(100) In₅As₂Sb₃ surface [C2/m], 11.9 Å slab | r2SCAN (remark: doubtful: it includes the strain energy of another functional's geometry) | surface energy 0.48 J/m²
Ir₃TiCa₂ [P6₃/mmc], neutral Ca antisite on the Ir site, pure-element reservoirs, 36-atom supercell | r2SCAN+SOC (remark: doubtful: it includes the strain energy of another functional's geometry) | formation energy 2.79 eV
(110) NbZr₃HfN₅ surface [I4mm], 9.0 Å slab | r2SCAN+D3(BJ) | work function 2.20 eV
In7AsSb6 [Cm], Sn substituting for In (site 7 of 7), 1 in 21 | HSE06 | density of states within about 0.4 eV of the Fermi level 0.099 states/eV per atom
(010) InCu₂Au₃ surface [Cmmm], 6.5 Å slab | PBEsol | density of states within about 0.2 eV of the Fermi level 0.347 states/eV per atom
ZnFr₂Se₂ [Ibam], neutral Se vacancy, 30-atom supercell | HSE06 | calculated widest gap near the Fermi level 1.701 eV | calculated gap between filled and empty levels 1.701 eV
MgScPtAu [F-43m], Cd substituting for Au, 1 in 16 | r2SCAN+D3(BJ)-ATM | density of states within about 0.4 eV of the Fermi level 0.464 states/eV per atom
(001) InSc₂N₃ surface [P4/nmm], 13.6 Å slab | HSE06 | mean distance to the nearest neighbour 2.244 Å | distance between the film's outermost nuclei 11.31 Å | shortest distance between two atoms 2.217 Å
(110) YLa₄Se₅ surface [I4/mmm], 8.9 Å slab | r2SCAN+rVV10 | density of states within about 0.2 eV of the Fermi level 0.466 states/eV per atom
Zn₄CdMgO₆ [C2/m] | HLE16 | mean electronic relative permittivity 3.930 | long-wavelength refractive index (mean over directions) 1.982
(111) Al₂Sc₆O surface [Fm-3m], 20.2 Å slab | r2SCAN | mean distance to the nearest neighbour 2.393 Å | distance between the film's outermost nuclei 17.94 Å | shortest distance between two atoms 2.182 Å
Pt₅ScP [P4/mmm], neutral Pt antisite on the Sc site, pure-element reservoirs, 28-atom supercell | PBEsol | formation energy 5.23 eV
LiRbH₂Br₂Cl₂ [C2] | PET-MAD-S 1.6 (machine-learned potential) | transverse speed of sound in a polycrystal 1.581 km/s | elastic Debye temperature 178.0 K
Sn₂W₄TeS₇Se₄ [P1], closely spaced dopants | optB88-vdW (remark: doubtful: the cells may differ in a second way, such as a distortion that only some of them made, so their differences needn't come from the stated change) | calculated widest gap near the Fermi level 0.346 eV | calculated gap between filled and empty levels 0.346 eV
(001) PoSe₃ surface [Im-3m], 11.7 Å slab | PBEsol | surface energy 0.21 J/m²
Ga6AlP7 [Imm2] | HSE06 | calculated widest gap near the Fermi level 2.284 eV | calculated gap between filled and empty levels 2.284 eV